Simulation summary

- alpha-alumina (space group #167), pair made of the O vacancy and substitutional Ca on the Al site, charge -1, atom: Ca with 5 O at 2.10 to 2.43 Å, part of the defect: PBEsol ΔSCF on r²SCAN geometries (remark: such values missed their lab check, which had only other elements) ΔEB(Ca 2p) relative to Ca_Al (q = -1) 0.00 eV